DFT results

formula  space group  functional  main peak of electron energy loss by TDDFT [eV]
PtSiSb  Pbca  time-dependent r2SCAN  19.2
La3Al5O12  Ia-3d  time-dependent r2SCAN  30.2
Al2CS  I-42d  time-dependent r2SCAN  19.2
MgAlSi  Pnma  time-dependent r2SCAN  15.2
Pu2Sn  P63/mmc  time-dependent r2SCAN  14.0
URuSb2  P4/nmm  time-dependent r2SCAN  17.3
Ti6BN3  P21/m  time-dependent r2SCAN  21.7
MnPtAl  P63/mmc  time-dependent r2SCAN  21.3
Mn5Si3-type Ti5Si3  -  time-dependent r2SCAN  18.7
K3LiIrO4  C2/c  time-dependent r2SCAN  30.9
W3Si4  I4/mmm  time-dependent r2SCAN  22.6
alpha-Hf  -  time-dependent r2SCAN  18.1